{"formula": "YSc5In3", "sg": "P63/mcm, no. 193", "xc": "r2SCAN meta-GGA", "V/N [Å³/atom]": 24}